DFT (r2SCAN) predicts that cadmium nickel silicide (Cd2Ni3Si) in R-3m has a DOS within ~0.2 eV of E_F of 0.387 states/eV per atom. HISS predicts that the Ni-Ag compound Ni4Ag in R-3m (using the Pd4Ag cell parameters) has a DOS within ~0.2 eV of E_F of 0.433 states/eV per atom, a spin polarization near the Fermi level of -47.13 % and a maximum site-projected spin moment of 1.291 μ_B. rMS-RPBEl gives the V-Ag-Al compound VAgAl2 in P4/mmm a DOS within ~0.2 eV of E_F of 0.340 states/eV per atom. WC gives Ni2CuAl in Pmmm a DOS within ~0.2 eV of E_F of 0.359 states/eV per atom and a mean Fermi velocity ⟨v_F⟩ of 5.268 10⁵ m/s. DFT (PBEsol) gives the Sc-Pd-In compound ScPdIn2 in P4/mmm (remark: doubtful) a DOS within ~0.2 eV of E_F of 0.702 states/eV per atom. DFT-LDA predicts that Ru2GeSi in Fm-3m has a DOS within ~0.2 eV of E_F of 0.173 states/eV per atom and a mean Fermi velocity ⟨v_F⟩ of 8.593 10⁵ m/s. hybrid DFT (HSE06) predicts that Nb3C2 in C2/m has a DOS within ~0.2 eV of E_F of 0.406 states/eV per atom. r2SCAN+SOC predicts that lanthanum calcium silicide (LaCaSi4) in I-4m2 (using the SrCaSi4 cell parameters) has a DOS within ~0.2 eV of E_F of 0.346 states/eV per atom. HISS gives the Ti-Mo compound TiMo in I4/mmm (using the TiNb cell parameters) a DOS within ~0.2 eV of E_F of 1.014 states/eV per atom. DFT (PBEsol) predicts that Cu3AsSe3S in R3m has a DOS within ~0.2 eV of E_F of 0.405 states/eV per atom. WC gives the Mn-Co-Al compound Mn2Co3Al in Cmmm ((100) biaxial strain, ε = +0.75%) a DOS within ~0.2 eV of E_F of 0.472 states/eV per atom, a spin polarization near the Fermi level of 81.62 % and a maximum site-projected spin moment of 2.790 μ_B. r2SCAN-L predicts that titanium palladium germanide (TiPdGe) in P-62m has a DOS within ~0.2 eV of E_F of 0.480 states/eV per atom. DFT-LDA gives inverse Heusler Fe2CoSi in F-43m ((001) biaxial strain, ε = +0.75%) a DOS within ~0.2 eV of E_F of 0.598 states/eV per atom, a mean Fermi velocity ⟨v_F⟩ of 3.066 10⁵ m/s, a spin polarization near the Fermi level of 1.30 %, a maximum site-projected spin moment of 2.456 μ_B, an energy relative to the unstrained structure of 0.782 meV atom⁻¹ and a mean biaxial stress (tension positive) of 1.796 GPa. r2SCAN+D4 gives Au3Cu in I4/mmm (-2.4% biaxial strain in the (100) plane) a DOS within ~0.2 eV of E_F of 0.275 states/eV per atom, a mean Fermi velocity ⟨v_F⟩ of 11.61 10⁵ m/s, an energy relative to the unstrained structure of 3.296 meV atom⁻¹ and a mean biaxial stress (tension positive) of -1.812 GPa. HISS predicts that TaTiSi4 in Cm has a DOS within ~0.2 eV of E_F of 0.308 states/eV per atom. hybrid DFT (HSE06) predicts that rock salt HfN has a DOS within ~0.2 eV of E_F of 0.266 states/eV per atom and a mean Fermi velocity ⟨v_F⟩ of 12.35 10⁵ m/s.